formula; symmetry; case; theory; remark; result
aluminum antimonide (AlSb); -; Er_Al defect, chemical potentials referenced to the elemental phases; HSE06; "the guest's 4f shell is frozen; not checked against measurements"; "formation energy (EF = Eg/2) -0.07 eV; most stable charge state with the Fermi level at midgap 0.00 e; E_form at the VBM (q = 0) -0.07 eV"
baddeleyite-type hafnia; -; Y_Hf–C_O center, charge 0, spin 1/2, on the O site with 3 Hf at a mean 2.08 Å, about C1 symmetry, nucleus: Y with 6 O at 2.16 to 2.35 Å and 1 C at 2.83 Å, part of the defect, 2.83 Å from the atom with the most spin; PBEsol on HSE06 geometries; -; N↑ − N↓ in the atom's Voronoi cell 0.004 electrons
HfSiO4 in the amorphous state; -; reaction Hf-O + HBr → Hf-Br + H-O of one molecule with one Hf-O bond, at one 1.99 Å bond picked for a low transition state, with the attacked Hf bonded to 5 O, and the leaving O to 1 Si and 1 Hf at an angle of 109° to the bond, before the molecule comes; r2SCAN+rVV10; a learned potential made the glass; "Bader atomic charge Q of the attacked hafnium centre 2.59 e; AIM charge on the departing oxygen atom -1.46 e"
monoclinic zirconium dioxide; -; Si_Zr–Hf_Zr center, charge -1, spin 1/2, about C1 symmetry, nucleus: O with 1 Si at 1.66 Å, 1 Hf at 2.12 Å and 1 Zr at 2.22 Å, 1.66 Å from the atom with the most spin; HSE06; -; Np↑ − Np↓ in the atom's PAW sphere 0.037 electrons
SnO2 in the amorphous state; -; reaction Sn-O + H2O → Sn-OH + H-O of one molecule with one Sn-O bond, bond selected as typical, Sn–O distance 2.04 Å, first shell of 7 O for the attacked Sn and 3 Sn for the leaving O, Sn–O–Sn angles involving the bond 109°, 133°; transition-state theory on r2SCAN+rVV10; "not checked against measurements; a learned potential made the glass; other bonds change too; includes the molecule's move from another atom, where it may react more easily; rough, as the saddle's unstable mode wasn't resolved; no tunnelling or back reaction"; "log10(A/s⁻¹) at 25 °C (ZPE term included in A) 13.4; log10(A/s⁻¹) at 400 °C (ZPE term included in A) 13.1; log10(A/s⁻¹) at 900 °C (ZPE term included in A) 13.0"
breaking of the Sn-O bond in a cluster model of SnO2, Sn(OH)3-OSn(OH)3, on reaction with H2SO4 in the aqueous phase; -; via initial addition of the incoming ligand to the metal, 1 M etchant as a preformed complex, 3 added explicit waters; PBE0-D3(BJ)/SMD//B3LYP-D4; "this method missed its lab check; includes the metal's uptake of water; the metal may hold too few waters; forms with a further bridge, which can be much lower, were left out"; "ΔG‡(TS1) vs. separated reactants (Sn–O formation, 25 °C) -76.3 kJ/mol; G_rel of the product complex (25 °C, reference: infinitely separated reactants) -90.7 kJ/mol"
polar Pca2_1 Hf0.5Zr0.5O2(001) slab between the B faces of two ZrB2(0001) electrodes shorted together; -; thickness = 8 cation planes, ordered alloy configuration, misfit strain applied to the AlB2-type ZrB2 electrodes, abrupt interfaces and a single domain assumed, polarization w.r.t. nonpolar cubic fluorite; PBEsol on r2SCAN+rVV10 geometries; "the same calculation in r2SCAN+rVV10 missed its lab check; includes any change in the interface's bonding"; electron barrier with polarization pointing away from the electrode minus that with it pointing toward the electrode -0.76 eV
amorphous Ga2O3; -; "Ga atom (bonded to 4 O; 3.85 Å from the defect) at interstitial H (charge +1; as a hydroxyl; nearest metals Ga at 2.4 Å, Ga at 2.4 Å, Ga at 2.8 Å, Ga at 3.0 Å and Ga at 3.3 Å)"; HSE06 on r2SCAN geometries; "such values missed their lab check; a learned potential made the glass"; ⁷¹Ga quadrupole coupling constant (C_Q) -9.2 MHz
uncovered (111) face of iridium; -; band of the umbrella of CH3 bonded to C (2 modes per cell) at the reacting site before the step ZnEt* → Zn* + Et* (earlier: ZnEt2 dissociates at its bond to Et), simulation cell of 1.0 nm²; GGA-PBEsol; such values missed their lab check in r2SCAN+rVV10; intensity-weighted average harmonic wavenumber 1333 cm⁻¹
a single In adatom at an A step (with a square microfacet) of Co(0001); -; -; RPBE; the same calculation in r2SCAN+rVV10 missed its lab check on metal adatoms; E_ads(step foot) relative to the gas-phase atom (negative = exothermic) -2.842 eV
pseudomorphic Si0.5Ge0.5/Si(001); -; "Ge vacancy (charge -1; spin moment 1 μB; 4.9 Å into the Si0.5Ge0.5 from the interface; nearest its centre are Si at 2.0 Å, Ge at 2.0 Å and Ge at 2.0 Å) in a stack"; PBEsol on HSE06 geometries; "atoms' shifts narrowly missed their lab check; one small model of the interface"; "defect-induced initial-state Ge 2p CLS of a single atom at 3.8 Å from the centre of the defect -0.19 eV; defect-induced initial-state Si 2p binding-energy shift averaged over 2 atoms 3.9 Å from the defect center (lower-valued of 2 site types at that distance) -0.32 eV; defect-induced initial-state Si 2p binding-energy shift averaged over 3 atoms 3.9 Å from the defect center (higher-valued of 2 site types at that distance) -0.22 eV; defect-induced Ge 2p BE shift without final-state effects (mean of 2 atoms 3.9 Å from the defect center) -0.29 eV; defect-induced initial-state Si 2p CLS of a single atom at 4.4 Å from the centre of the defect -0.17 eV"
bare anatase TiO2(101); -; "surface Ti atom (bonded to 5 O, and to F of the adsorbate; 0.9 Å below the adsorbate-free surface's top heavy atom) beside intact adsorbed octafluorocyclobutane, coverage 0.86 per nm²"; r2SCAN on r2SCAN+rVV10 geometries; -; "ground-state Bader charge of Ti 2.27 e; net Bader charge of the core-ionized titanium atom, core-hole charge included 2.08 e"
cleavage of CO2* into CO* and O* on CoAl(110) with Al/Co termination and 6.6 preadsorbed CO per nm²; -; A = 0.91 nm²; r2SCAN+rVV10//rev-vdW-DF2; "the same calculation in rev-vdW-DF2 missed its lab check on clean surfaces' barriers; the layer rearranges into a higher form than its reference, and a lower one may exist; any barrier to entering the layer is left out; the slab's lower magnetic state isn't used"; apparent activation energy relative to the gas-phase reactant -0.65 eV
dissociation of adsorbed N2O into adsorbed NO and N on CO-precovered Mo(110) (10.7 CO per nm²); -; A = 1.12 nm²; harmonic transition-state theory on optB88-vdW//rev-vdW-DF2; "the same calculation in rev-vdW-DF2 missed its lab check on clean surfaces' barriers; the barrier may be too high, as the path starts above the reactants' lowest state; any barrier to entering the layer is left out"; log10 γ (reaction probability per gas-phase collision with the surface, no blocking by the layer, 300 °C) 0.0
cubic rhodium aluminide (RhAl); No. 221; vacancy-mediated migration of cadmium, substituting for Al, as a complex with a vacant Al site; r²SCAN; not checked against measurements; binding energy of the solute–vacancy pair (positive values mean binding) -0.04 eV
amorphous InGaZnO_x (In/Ga/Zn molar ratio 3/1/1); -; "Ga atom (neighbours O at 1.86, 1.87, 1.90 and 1.99 Å; nearest metal Zn at 3.14 Å), defect-free quenched configuration #8"; HSE06 ΔSCF on r2SCAN geometries; "not checked against measurements; a learned potential made the glass"; ΔBE(Ga 2p) relative to the Ga mean in the defect-free film 0.00 eV
interstitial hydrogen near the interfaces of Si3N4 with the two polar faces of Al0.25Ga0.75N; -; in a-Si3N4, 0.1 Å from the Si3N4/Al0.25Ga0.75N(000-1) interface (N face, interface 2), bound to 1 N for q = +1 and 1 Si for q = -1; HSE06; "one site in one model; a metastable level; includes a wider rearrangement of the stack; the H stays a proton, with its electrons on the stack's own atoms; its depth differs with its charge; this method missed its lab check; includes rebonding"; "ET,vert(0→-1) − EV(Al0.25Ga0.75N) 4.46 eV; Franck-Condon relaxation energy in charge state -1 after the vertical transition from 0 2.60 eV; ET,vert(-1→0) − EV(Al0.25Ga0.75N) 0.95 eV; Franck-Condon relaxation energy in charge state 0 after the vertical transition from -1 0.92 eV; ΔQ (0/-1) 5.3 amu^½ Å"
amorphous indium-zinc oxide (1:2 In:Zn); -; "Zn atom (bonded to 5 O; to 4 O without the defect; 3.86 Å from the defect) at an O vacancy holding two H (charge 0; as two H on metals; the missing O was bonded to 2 In and 1 Zn; nearest metals Zn at 1.8 Å, In at 1.9 Å, In at 2.4 Å, In at 3.1 Å and Zn at 3.6 Å)"; HSE06 on r2SCAN geometries; "such values missed their lab check; a learned potential made the glass"; zinc-67 quadrupolar coupling C_Q -20.4 MHz
ZrO2 (polar orthorhombic Pca2₁) doped with Gd on 12.5% of the cation sublattice and charge-balanced by vacancies on 3.12% of O sites; -; (001) thin film under +2% epitaxial strain, equal biaxial, one Zr28Gd4O62 SQS supercell, single-domain, Cartesian 1 along the longest lattice vector of the polar cell, 3 along +P with fluorite as the zero of polarization; r2SCAN+rVV10; "not checked against measurements; a more distorted form of the stress-free polar phase is lower"; effective thin-film piezoelectric coefficient d33,f (substrate-clamped, along the surface normal) -5.51 pm/V
the reaction Si(CH3)3(OC(CF3)(CHC(CF3)(O)))* → Si(CH3)2(OC(CF3)(CHC(CF3)(O)))* + CH3* on Cu(111); -; -; RPBE//rev-vdW-DF2; not checked against measurements; ΔE of reaction with adsorbates at infinite separation 0.91 eV
gaseous SiH3(NHMe); -; name: (methylamino)silane; binary-encounter-Bethe (BEB) theory on G0W0 levels//ωB97X-D3(BJ); this method missed its lab check; maximum total electron-impact ionization cross section 10.1 Å²
4H-silicon carbide; -; V_Si–S_C center, 4H polytype, charge -1, spin 1/2, on the hexagonal site of C and the quasi-cubic site of Si, about C1 symmetry, nucleus: Si with 4 C at 1.84 to 1.89 Å, 1.84 Å from the atom with the most spin; HSE06; -; "N↑ − N↓ in the atom's Voronoi cell 0.008 electrons; s-projected spin magnetization within the atom's PAW sphere -0.004 electrons; Np↑ − Np↓ in the atom's PAW sphere -0.009 electrons; integrated d spin density inside the atomic PAW sphere 0.011 electrons"
diamond-cubic Ge; Fd-3m; Al on Ge's site next to C on Ge's site, at the measured lattice, charge -1, C3v symmetry, atom: the defect's C, with 1 Al and 3 Ge as neighbours; r²SCAN; -; "ωE (stiffest axis, all other atoms clamped) 545 cm⁻¹; single-atom vibrational frequency along the axis of intermediate stiffness with all other atoms frozen 495 cm⁻¹; single-atom vibrational frequency in the softest direction with all other atoms frozen 494 cm⁻¹"
vacant O site with H introduced at the defect near the boundary between SiO2 and (001)-oriented Si; -; a-SiO2 side of interface 1, d = 0.5 Å; HSE06; "one site in one model; this method missed its lab check"; isotropic part of the 29Si hyperfine tensor at the atom with the largest spin, charge state 0 -540.7 MHz
Si(100)-(2×1), with one F on each dimer atom; -; "etch step (*Si)2(*SiF)SnF + HF(g) → (*Si)2SnF2 + *SiHF (HF breaking the Sn-Si dimer bond; Sn in place of the reacting Si atom), 1.18 nm² cell"; r2SCAN+rVV10; not checked against measurements; adsorption energy E_ads before reaction (negative = exothermic) -0.67 eV
hydroxyl-terminated α-Al2O3(0001) (15.3 μ-OH/nm²); -; "band of the bend of OH bonded to two Al and Ru (mixed with the bend of OH bonded to two Al; the highest in wavenumber of 3 such; one mode per cell) at the reacting site after the step O-H* + Ru(EtCp)2 → O-Ru(EtCp)* + EtCpH, simulation cell of 1.4 nm²"; GGA-PBEsol; "such values missed their lab check in r2SCAN+rVV10; the product may have lower forms"; ω_harm 1094 cm⁻¹
Ru(CH3C(CH2)CH3)Cl(CO)3(ad) → RuCl(CO)3(ad) + CH3C(CH2)CH3(ad) on RuAl(110) (Al/Ru termination); -; -; optB88-vdW//rev-vdW-DF2; "this method puts whole depositions too far uphill; a ligand is bound by another atom than usual"; ΔE of reaction with adsorbates at infinite separation -0.12 eV
α-cristobalite SiO2(101) with 4.9 single silanols per nm²; -; "band of the scissor of CH2 bonded to C and N (mixed with the antisymmetric deformation of CH3 bonded to C; 2 modes per cell) at the reacting site after the step O-SiMe3* + SiH2(NEt2)2 → O-SiH2(NEt2)* + SiMe3(NEt2) (earlier: SiMe3(NMe2) binds at O-H and loses NMe2 as HNMe2), 1.6 nm² cell"; r2SCAN+rVV10; "such values missed their lab check in r2SCAN+rVV10; the product may have lower forms"; "min. harmonic freq. in the band 1469 cm⁻¹; harmonic vibrational frequency of the band's highest mode 1499 cm⁻¹"
interstitial H in amorphous In-Si oxide (In:Si = 5:1); -; mean over sites; DD-PBE0; "a learned potential made the glass; not checked against measurements; leaves out levels buried in the valence band, so may be too shallow; some of its traps are shallow in r2SCAN, and may ionise in a larger cell"; KS defect level (filled) relative to CBM, q = -1, hydroxyl configuration beside two trapped electrons -1.48 eV
trigonal ditantalum nitride (Ta2N); No. 162; V_Ta–P complex, P coordinated by 5 Ta and 1 N, host N displaced from the lattice sites; r²SCAN; rough, from a coarse k-mesh; relaxation volume 5.3 Å^3
amorphous In-Ga-Zn oxide (In:Ga:Zn = 1:3:6); -; "11 O atoms (those within 4 Å of the defect) at interstitial H (charge -1; as H on metal; nearest metals Zn at 1.7 Å, Ga at 1.9 Å, Zn at 2.1 Å, Ga at 2.4 Å and Zn at 2.9 Å)"; r²SCAN; "not checked against measurements; a learned potential made the glass; usually not the lowest form at this charge; without the cell's charged background, about 0.2 eV higher per unit of positive charge"; initial-state ⟨EB(defect) − EB(no defect)⟩ for the O 1s level of the same atoms -0.12 eV
rock-salt MgO with 4 Cd for Mg in 16 formula units; -; one quasi-random cell, stress-free, space group P1, pseudocubic axes a ≤ b ≤ c; LDA; "not checked against measurements; includes local shifts around the defects"; "polar displacement parallel to a averaged over magnesium sites 0.001 angstrom; average Mg polar off-centering along b 0.000 angstrom; mean Mg polar displacement ⟨uc⟩ 0.000 angstrom; ionic polarisation using formal charges 0.0 μC cm⁻²"